{"compound": "Ti₃TeS₈", "space_group": "R3̄m", "method": "r2SCAN and r2SCAN+rVV10", "remark": "has imaginary modes", "electronic permittivity": 14.6, "refractive index": 3.82, "birefringence": 2.038, "reflectance below the gap": 0.342, "electronic polarisability [Å³ per formula unit]": 49.9, "highest polar longitudinal frequency [cm-1]": 374}
{"compound": "K2NiF4-type Rb2MgF4", "space_group": "I4/mmm", "method": "HSE", "electronic permittivity": 2.04, "refractive index": 1.43, "birefringence": 0.004, "reflectance below the gap": 0.031, "electronic polarisability [Å³ per formula unit]": 6.95}
{"compound": "ZnTa2O6", "space_group": "P321", "method": "HSE", "electronic permittivity": 4.78, "refractive index": 2.19, "birefringence": 0.105, "reflectance below the gap": 0.139, "electronic polarisability [Å³ per formula unit]": 13.3}
{"compound": "KCuTe", "space_group": "P6₃/mmc", "method": "r2SCAN and r2SCAN+rVV10", "electronic permittivity": 6.53, "ionic permittivity": 2.12, "refractive index": 2.56, "birefringence": 0.806, "reflectance below the gap": 0.191, "electronic polarisability [Å³ per formula unit]": 13.0}